Simulation summary

## polar orthorhombic ZrO2 with Ce substituting for 6.25% of the cations, (111) film, +1% biaxial strain, Zr30Ce2O64 SQS cell, homogeneous polarization switching via the tetragonal phase
HSE06 on r2SCAN+rVV10 geometries results
computed band gap (at the transition state): 4.1 eV

## Zn+Mo co-substituted GaN in the zinc blende structure (cation site fractions: Zn 25%, Mo 8.33%), no applied stress, one SQS realization with cell contents Ga32Zn12Mo4N48
r2SCAN+rVV10 results
remark: the same calculation in HSE06 missed its lab check
computed band gap (counting any defect levels): 0.6 eV

## vacancy-compensated Er-doped Pca2₁ ZrO2, Er on 6.25% of cation sites and vacancies on 1.56% of O sites, lattice-matched to the polar phase's (001) plane under -2% biaxial strain, own minimum-energy orientation, cation disorder from a single Zr30Er2O63 SQS
HSE06 on r2SCAN+rVV10 geometries results
remark: not checked against measurements; 4f levels left out
computed band gap (counting any defect levels): 4.9 eV

## vacancy-compensated La-doped Pca2₁ ZrO2, La on 6.25% of cation sites and vacancies on 1.56% of O sites, (111) film, -3% biaxial strain, one Zr30La2O63 SQS
HSE06 on r2SCAN+rVV10 geometries results
remark: not checked against measurements
computed band gap (counting any defect levels): 5.1 eV